Computed values

[r2SCAN+rVV10] P63/mmc Hf(0001) on P4/nmm BaHfN2(001): minimum interfacial distance = 2.07 angstrom, interfacial dipole shift = 4.08 eV
[r2SCAN+rVV10] monoclinic TaSb2(20-1)/tetragonal K2MgH4(001) junction (remark: this method failed a lab check: work of separation): interfacial work of separation = 0.289 J/m2
[r2SCAN+rVV10 with HSE06 band edges] P42/mnm IrO2(110) on Ibam Ba2ZnSb2(010) (remark: this method failed a lab check: a barrier's change between two metals on one substrate): n-type SBH = 0.242 eV, p-type SBH = 0.373 eV
[HSE06 with spin–orbit coupling] Cd0.3125Zn0.6875Se/Zn0.5625Mg0.4375S0.0625Se0.6875Te0.25 heterojunction, (001) orientation, at the in-plane lattice constant of Zn0.875Cd0.125Se: band offset CBM(Zn0.5625Mg0.4375S0.0625Se0.6875Te0.25) − CBM(Zn0.6875Cd0.3125Se) = 0.544 eV, band offset VBM(Zn0.6875Cd0.3125Se) − VBM(Zn0.5625Mg0.4375S0.0625Se0.6875Te0.25) = -0.0977 eV, theoretical band gap E_g of Cd0.3125Zn0.6875Se = 1.90 eV, theoretical band gap E_g of Zn0.5625Mg0.4375S0.0625Se0.6875Te0.25 = 2.35 eV
[r2SCAN+rVV10] Pna21 CdP2(100) on F-43m BN(110): interfacial work of separation = 0.464 J/m2, minimum interfacial distance = 2.16 angstrom, interfacial dipole shift = -0.652 eV
[r2SCAN+rVV10 with HSE06 band edges] trigonal La2O3(0001)/orthorhombic AgCu2PS4(110): band offset VBM(La2O3) − VBM(AgCu2PS4) = -1.24 eV, band offset CBM(La2O3) − CBM(AgCu2PS4) = 1.54 eV
[r²SCAN] W2Mn3Si (space group P6_3/mmc, hexagonal): density = 12.23 g/cm3, E_hull (compound itself excluded from the hull) = 48 meV/atom, cohesive energy of the solid = 5.19 eV per atom, D(E_F) = 0.45 per eV per atom
[r2SCAN+rVV10] Pbam Ca2SnO4(010) on Cm ScAl3N4(010) [wurtzite (11-20)], fit 2: interfacial work of separation = 2.10 J/m2, minimum interfacial distance = 1.78 angstrom, interfacial dipole shift = 0.148 eV
[r2SCAN+rVV10] bilayer FeC2N2S2 (remark: this method failed a lab check: normal stiffness): out-of-plane interlayer stiffness = 46.8 GPa/nm
[r2SCAN+rVV10] hexagonal Nb2GaC(0001)/cubic CdS(111)A junction: minimum interfacial distance = 2.46 angstrom, interfacial dipole shift = 0.538 eV
[r2SCAN+rVV10] cubic Pt(111)/cubic PbTe(100) junction (remark: this method failed a lab check: work of separation): interfacial work of separation = 1.79 J/m2
[r2SCAN+rVV10 with HSE06 band edges] hexagonal Ta4AlC3(0001)/cubic GaP(100), fit 2 (remark: this method failed a lab check: a barrier's change between two metals on one substrate): n-type SBH = 1.50 eV, p-type SBH = 0.713 eV
[r2SCAN+rVV10] tetragonal In(001)/orthorhombic K2S3(010) junction: minimum interfacial distance = 2.53 angstrom, interfacial dipole shift = 0.0732 eV
[r2SCAN+rVV10] cubic InP(110)/cubic TiCoSb(110) junction: interfacial work of separation = 2.41 J/m2, minimum interfacial distance = 2.20 angstrom, interfacial dipole shift = 0.151 eV
[r2SCAN with HSE06 band edges] TiTl on top of a-Al2O3 (remark: a learned potential made the glass; doubtful): p-type SBH = 4.47 eV
[r2SCAN+rVV10 with HSE06 band edges] rhombohedral KSmS2(10-14)/tetragonal MgF2(100) (remark: 4f levels left out): band offset VBM(KSmS2) − VBM(MgF2) = 5.39 eV, band offset CBM(KSmS2) − CBM(MgF2) = -1.15 eV
[r2SCAN with HSE06 band edges] NiGe/ZnTe(110) contact (remark: this method failed a lab check: a barrier's change between two contacts on one III–V crystal; this method failed a lab check: a barrier's change between two nitrides or other such compounds on Si or Ge): n-type SBH = 0.990 eV, p-type SBH = 0.969 eV
[r2SCAN+rVV10] cubic LaZn(110)/orthorhombic Sr3SiO(100) junction (remark: this method failed a lab check: work of separation): interfacial work of separation = 1.02 J/m2
[r2SCAN+rVV10 with HSE06 band edges] tetragonal Cu2CdGeSe4(001)/tetragonal Bi2OS2(001): band offset VBM(Cu2CdGeSe4) − VBM(Bi2OS2) = 0.838 eV, band offset CBM(Cu2CdGeSe4) − CBM(Bi2OS2) = 0.727 eV
[r2SCAN+rVV10 with HSE06 band edges] tetragonal LaOBr(001)/cubic BaSnO3(100), fit 2: band offset VBM(LaOBr) − VBM(BaSnO3) = -1.01 eV, band offset CBM(LaOBr) − CBM(BaSnO3) = 1.43 eV
[r2SCAN+rVV10] NiAl(110) in contact with Ti-terminated Ti3SiC2(0001) (312 MAX type): interfacial work of separation = 4.10 J/m2, work of adhesion W_ad (at most 2γ_metal) = 4.00 J/m2, contact angle θ = 0 degrees, equilibrium interface separation d_eq = 2.30 angstrom
[r2SCAN+rVV10] F-43m ZnTe(100) on R-3m LaCuO2(01-12): interfacial work of separation = 0.746 J/m2, minimum interfacial distance = 1.96 angstrom, interfacial dipole shift = 1.51 eV
[r2SCAN+rVV10 with HSE06 band edges] rhombohedral Tl2O(0001)/rhombohedral RbHoS2(11-20), fit 2 (remark: 4f levels left out): band offset VBM(Tl2O) − VBM(RbHoS2) = 0.678 eV, band offset CBM(Tl2O) − CBM(RbHoS2) = -1.51 eV
[r2SCAN+rVV10 with HSE06 band edges] 1L-PtTeSe/1L-PbI2 (remark: this method failed a lab check: barrier for holes): band offset VBM(PbI2) − VBM(PtTeSe) = -1.19 eV